Calculated properties

Task: estimate the HSE06 on r2SCAN+rVV10 geometries result for a free-standing (100) film of 6 cation layers cut from brookite (Pbca) TiO2 (indexed on a 9.2 × 5.4 × 5.1 Å cell, with 1 × (O replaced by 2 Cl) on each face per 28 Å² cell) (remark: not checked against measurements; the k-mesh can miss a band edge).
Answer: Eea relative to the bulk conduction-band edge (mean of both sides) 5.51 eV

Q: What does r²SCAN give for O in an interstitial position in wurtzite GaN (P63mc) (in the lowest form on its migration path) (remark: a rival form or path lies close; not checked against measurements)?
A: The minimum principal component of the elastic dipole tensor for q = 0 (positive = expansive) is 6.8 eV, the P2 (q = 0), elastic dipole tensor eigenvalue with P1 ≤ P2 ≤ P3 (positive for expansion) is 12.3 eV and the largest principal value of the elastic dipole tensor in charge state 0 (positive for lattice expansion) is 19.3 eV.

Task: estimate the r²SCAN result for F_N in the TiN(001)/m-ZrO2(010)/TiN(001) stack with 5.5 excess O per nm² (in the electrode's outer plane at interface 1, at a site bonded to 5 Ti, 9.2×10¹³ per cm²) (remark: one site in one model; not checked against measurements).
Answer: E_f at the electrode's EF (F2 and N2 molecule references) -2.33 eV

Task: estimate the LDA result for layered hexagonal (held flat) Zn0.67Mg0.33O with Ti on 2.08% of the cation sites and compensating vacancies on 2.08% of the cation sites (stress-free, one quasi-random Zn30Mg16TiO48 cell) (remark: not checked against measurements).
Answer: relative energy (wurtzite phase = 0) 22.8 meV per formula unit

Task: estimate the PBEsol ΔSCF on HSE06 geometries result for an O atom (bonded to 1 Si at 1.62 Å and 1 Hf at 2.03 Å with an angle of 124°; 2.9 Å from the defect's centre; 0.8 Å into the amorphous HfO2 from the SiO2/HfO2 interface nearest the channel's upper face) at an O vacancy (charge 0; 1.6 Å into the amorphous SiO2 from the SiO2/HfO2 interface nearest the channel's upper face) in a stack of HfO2/SiO2/Si(110) (remark: atoms' shifts narrowly missed their lab check; one small model of the interface; includes this model's interface dipole).
Answer: O 1s core-level shift relative to the mean binding energy inside the defect-free amorphous SiO2 on the channel's upper face -1.08 eV, initial-state part of the O 1s shift (relative to the mean line inside the amorphous SiO2 on the channel's upper face without the defect) -0.44 eV and final-state (screening) part of the O 1s shift (relative to the mean line inside the amorphous SiO2 on the channel's upper face without the defect) -0.64 eV

Q: What does PBEsol on HSE06 geometries give for Au at the Ga position in monoclinic ZnGaInO4 (P2/m) (Ga and Zn ordered in rows, charge +1, spin 1/2, about Cs symmetry, nucleus: In with 6 O at 2.13 to 2.23 Å, 4.85 Å from the atom with the most spin, mean of 2 alike) (remark: the isotropic part lacks core polarization)?
A: The ¹¹⁵In isotropic hyperfine constant is -6.15 MHz and the axial hyperfine parameter b for indium-115 (with A∥ = a + 2b) is 0.33 MHz.

Task: estimate the transition-state theory on rev-vdW-DF2//r2SCAN+rVV10 result for the ligand transfer F* + HCl → Cl* + HF, which hands Cl to a top In atom (originally bonded to 6 F) on InF3(01-12) slab (1.17 nm² cell) (remark: r2SCAN+rVV10 missed its lab check on barriers).
Answer: base-10 logarithm of the forward rate per unoccupied site in s⁻¹, from the gas at 1 Torr, 350 °C 4.6, log10 of the rate coefficient in s⁻¹ for crossing the activation barrier from the adsorbed state, 150 °C 11.9, log10 of the rate coefficient in s⁻¹ for crossing the activation barrier from the adsorbed state, 250 °C 12.0 and log10 of the rate coefficient in s⁻¹ for crossing the activation barrier from the adsorbed state, 350 °C 12.1

Task: estimate the optB88-vdW//rev-vdW-DF2 result for the surface reaction BH2N(C(CH3)(NCH(CH3)2))(CH(CH3)2)(ads) → BHN(C(CH3)(NCH(CH3)2))(CH(CH3)2)(ads) + H(ads) on Co(0001) (remark: not checked against measurements).
Answer: ΔrE for separately adsorbed species -0.03 eV

Task: estimate the r2SCAN+rVV10 result for clean alpha-phase Al2O3(1-102) substrate after HfCl4 adsorption (coverage 0.82 per nm², intact) (remark: not checked against measurements).
Answer: Ead (negative values indicate attraction to the surface) -3.63 eV

Task: estimate the r2SCAN+rVV10//rev-vdW-DF2 result for the reaction Co(iPr-amd)2(g) + Al(CH3CH(CH2)CH3)3(g) → CoAl(s) + 3 CH3C(CH2)CH3(g) + 10/3 CH3CCH(g) + 2 CH3CN(g) + 2 HCN(g) + 47/6 H2(g) (iPr-amd: N,N'-diisopropylacetamidinate) (remark: this method missed its lab check, putting depositions too far uphill).
Answer: electronic contribution to the reaction energy 17.22 eV, ΔrG at 200 °C, pi = 1 bar for every gas 3.19 eV, ΔrG at 300 °C, pi = 1 bar for every gas 0.78 eV and ΔrG at 400 °C, pi = 1 bar for every gas -1.64 eV

Q: What does r2SCAN+rVV10 give for the 180° ferroelectric domain wall parallel to (010) in the polar orthorhombic (Pca2_1) phase of HfO2 (with the tetragonal pattern reversed and the polar layers in register, which is locally Pbca, strained across the polar axis by 0% along a and -3% along b) (remark: not checked against measurements)?
A: The EDW is -79.1 mJ/m², the domain-wall propagation barrier for one step of the whole wall, O crossing the cation plane is 186.5 mJ/m², the field that removes the barrier for the whole wall to move at 0 K (with oxygen crossing the cation plane) is 11 MV/cm, the wall polarization change ΔP, with oxygen crossing the cation layer is 133.0 μC cm⁻² and the dilation across the domain wall is -4 pm.

Q: What does r²SCAN give for polar orthorhombic (Pca21) HfO2 with Mg on 3.12% of the cation sites and compensating vacancies on 1.56% of the O sites (clamped to the polar phase's (111) plane at -3% biaxial strain, in its own lowest orientation, one quasi-random Hf31MgO63 cell) (remark: not checked against measurements)?
A: The theoretical band-gap energy (counting any defect levels) is 4.32 eV.

Q: What does r2SCAN+rVV10 give for methoxo(methyl)bis(methylcyclopentadienyl)hafnium adsorbed on a full inhibitor layer of trimethoxy(propyl)silane (bound by Si(nPr)(OMe)3 + H* → SiC5H13O2* + CH4O; 2.8 per nm²) on amorphous SiO2 with 4.1 OH per nm² (1.45 nm² cell) (remark: one patch of a glass that a learned potential made; the slab has a lower form)?
A: The minimum H(molecule)–C(inhibitor) distance is 2.66 Å, the height of the precursor Hf atom above the topmost heavy atom of the undisturbed layer is 2.5 Å and the Q_Bader(adsorbate) is 0.01 e.

Q: What does RPBE on r2SCAN geometries give for one impact of a neutral 14.3 eV Xe atom on clean Pt(111) (incident at 45° from the normal, on a line that passes 1.30 Å from Pt at the top and 0.93 Å from Pt at the top, slab at 0 K, at the moment of the greatest force on the projectile) (remark: not checked against measurements; one trajectory, not a mean)?
A: The relative potential energy (reference: substrate at rest, projectile far from the surface) is 6.44 eV.

Q: What does r2SCAN+rVV10//rev-vdW-DF2 give for a (011)-oriented orthorhombic NiSi surface (Pnma) (outer planes as cut: Ni2/Si2/Si2/Ni2 at depths of 0.0/0.8/1.7/2.5 Å, axes: 5.2 × 3.4 × 5.6 Å) (remark: not checked against measurements)?
A: The surface formation energy is 2.89 J/m^2.

Task: estimate the scalar-relativistic MP2 result for an isolated K⁰–Mn⁰ atom pair (lowest electronic state found, relative to the separate atoms) (remark: not checked against measurements).
Answer: interaction energy at a separation of 1.8 Å 5.494 eV, interaction energy at a separation of 2.4 Å 1.712 eV, interaction energy at a separation of 2.6 Å 1.009 eV, interaction energy at a separation of 2.8 Å 0.540 eV, interaction energy at a separation of 3 Å 0.247 eV and interaction energy at a separation of 3.25 Å 0.050 eV

Task: estimate the r2SCAN+rVV10 result for a 3-atom Mg cluster on bare TiN(111), ending in Ti (lowest form found, unreacted with the surface) (remark: this method missed its lab check; the program warned about an electronic state; the slab's magnetism may be an artefact; a cluster changed between flat and heaped in this method; the heaped form may be barely stable, or a saddle).
Answer: adatom detachment energy (one atom, final state an isolated adatom) 0.15 eV

Task: estimate the r2SCAN+rVV10 result for wurtzite-type AlN doped with magnesium on 2.08% of the cation sites and oxygen on 2.08% of the anion sites (stress-free, one quasi-random Al47MgN47O cell, uniform polarization reversal through the layered hexagonal structure).
Answer: ½ΔP on switching, c-axis component 133.3 μC cm⁻², anion switching displacement relative to the cations (mean) 1.174 Å and path-averaged dynamical charge of the anion -2.95 e

Q: What does PBE0-D3(BJ) give for the gas-phase reaction MoOF3 + H2 → Mo(O)HF2 + HF (remark: not checked against measurements)?
A: The ΔH_rxn at 298 K is 61.9 kJ/mol and the reaction entropy at 298 K and 1 bar is 15 J/(mol K).

Task: estimate the HSE06 ΔSCF on r2SCAN+rVV10 geometries result for a surface Zn atom (bonded to 3 O; 0.3 Å below the surface's top heavy atom; one of 8 alike) of bare wurtzite ZnO(10-10) (remark: its calibration, in a metal, may not carry over).
Answer: EB(Zn 2p3/2) (E_vac = 0, calibrated to one experimental line) 1027.04 eV

Task: estimate the RPBE result for pseudomorphic Zr on clean Ti-terminated TiN(111) (remark: the same calculation in r2SCAN+rVV10 missed its lab check on wetting; the slab's magnetism may be an artefact; a layer relaxed to another structure in this method).
Answer: energy per atom to add ML 1, referenced to strain-free bulk metal (negative if wetting) -0.11 eV, layer 2 addition energy per atom, relative to the equilibrium bulk metal 0.19 eV, first-monolayer wetting energy per unit area relative to the bulk metal (negative = wetting) -0.23 J/m^2 and binding energy per atom of the first monolayer relative to free atoms (positive = bound) 5.77 eV

Task: estimate the r2SCAN on r2SCAN+rVV10 geometries result for a Ga atom (in CH3Ga; bonded to C, and to 3 Ru of the surface) of reacted GaMe3 (split into CH3Ga (on Ru) and 2 × CH3 (on Ru)) on clean Ru(0001) (coverage 0.99 per nm²) (remark: other products may be lower).
Answer: Bader effective charge of gallium in the ground state 0.63 e, Ga Bader charge (core-hole state, incl. hole charge) 0.48 e and core-hole-induced increase in the adsorbate's Bader electron count (overestimates CT) 1.10

Task: estimate the transition-state theory on rev-vdW-DF2//r2SCAN+rVV10 result for the reaction Mo(CO)6 → MoC6O6(NH2)* (in which the surface's Si-N bond parts, with what it took from the surface in brackets) at a full inhibitor layer of butylamine (bound by BuNH2 → C4H11N*; 1.7 per nm²) on a-Si3N4 with 4.3 NH2/nm² and 4.3 NH/nm² (1.16 nm² cell, gas at 10 Pa) (remark: not checked against measurements; its edge-sharing tetrahedra may be unusually reactive; one patch of a glass that a learned potential made; the product can fall back, so it assumes a further step that takes 1 s; the slab has a lower form; with estimated vibrations).
Answer: common logarithm of the net per-site reaction rate in s⁻¹ at 150 °C, competition from other reactions ignored -10.8, common logarithm of the net per-site reaction rate in s⁻¹ at 250 °C, competition from other reactions ignored -9.4 and common logarithm of the net per-site reaction rate in s⁻¹ at 350 °C, competition from other reactions ignored -9.6

Q: What does RPBE//rev-vdW-DF2 give for the reaction Pt(MeCp)* → Pt* + (MeCp)* on Si-terminated PtSi(011) (axes b < a < c) (remark: this method puts whole depositions too far uphill)?
A: The ΔrE for separately adsorbed species is 0.35 eV.

Q: What does LDA give for layered hexagonal (held flat) AlN with Ca on 8.33% of the cation sites and Ta on 4.17% of the cation sites (stress-free, one quasi-random Al42Ca4Ta2N48 cell) (remark: not checked against measurements)?
A: The relative energy (wurtzite phase = 0) is 142.7 meV per formula unit.

Q: What does B3LYP-D4/C-PCM with no outer waters give for [Co(H2PO4)(H2O)5]+ in water (octahedral, quartet, ligand bound by 1 phosphoryl O, protonated at phosphoryl O ×2; ligand, in any protonation state: phosphate)?
A: The bond distance d(O–H) for the H with the most positive atomic charge is 0.973 Å, the ZPE is 424.9 kJ/mol and the CN_Co is 6.

Task: estimate the binary-encounter-Bethe (BEB) theory on Hartree-Fock orbitals with an ωB97M-V threshold result for gaseous TeHBr (name: bromohydridotellurium) (remark: not checked against measurements).
Answer: total EI cross section (10 eV) 0.343 Å², total EI cross section (12 eV) 1.01 Å², total EI cross section (15 eV) 2.75 Å², total EI cross section (20 eV) 5.27 Å², total EI cross section (30 eV) 8.04 Å² and total EI cross section (50 eV) 9.62 Å²

Task: estimate the PBE0-D3(BJ) result for the gas-phase reaction WCl4(OH)2 → WCl3(OH)2 + Cl.
Answer: DH_298 (bond dissociation enthalpy) 228.6 kJ/mol and reaction entropy at 298 K and 1 bar 150 J/(mol K)

Q: What does transition-state theory on optB88-vdW//r2SCAN+rVV10 give for the reaction O-H* + Hf(NEtMe)4 → O-Hf(NEtMe)3* + HNEtMe (Hf(NEtMe)4 = tetrakis(ethylmethylamido)hafnium) on native cobalt oxide, modelled as wurtzite CoO(0001) with 5.7 bridging OH/nm² (1.40 nm² cell, gas at 10 Pa) (remark: not checked against measurements; this method nearly closes the oxide's gap)?
A: The activation energy from the local Arrhenius slope for gaseous product desorption at 250 °C is 0.61 eV and the log10 k_des (k_des in s⁻¹) for the gaseous product at 250 °C is 12.9.

Task: estimate the r2SCAN+rVV10 result for a shorted MIM capacitor with a wurtzite AlN(0001) dielectric and Au(111) electrodes (8 cation planes thick, fcc Au strained to fit the film, abrupt single-domain model, at the interface that the polarization points away from) (remark: not checked against measurements; the electrode is strained by up to 6.6%).
Answer: interfacial separation (outermost film cations to first electrode plane) 2.65 Å, buckling of the first electrode layer 0.00 Å, Bader charge summed over the near half of the electrode, per interface area 1.75 e/nm², avg. Bader charge, outermost film N -2.03 e and height of the film's outermost N atom relative to its last cation plane 0.50 Å

Q: What does scalar-relativistic Hartree-Fock give for an isolated Na⁰–La⁰ atom pair (lowest electronic state found, relative to the separate atoms) (remark: not checked against measurements)?
A: The interaction energy at a separation of 1.8 Å is 8.500 eV, the interaction energy at a separation of 2 Å is 4.680 eV, the interaction energy at a separation of 2.2 Å is 2.672 eV, the interaction energy at a separation of 2.4 Å is 1.569 eV, the interaction energy at a separation of 2.6 Å is 0.922 eV and the interaction energy at a separation of 2.8 Å is 0.538 eV.

Task: estimate the r2SCAN-D4/SMD//B3LYP-D4 with no outer waters result for the aqueous equilibrium [WO3(OH)]⁻ + H2O2 ⇌ [WO2(O2)(OH)]⁻ + H2O (ligand, in any protonation state: peroxide) (remark: not checked against measurements, and ωB97M-V/SMD's mean absolute error on binding constants is 8.1 log units).
Answer: common logarithm of the reaction equilibrium constant at 25 °C 6.0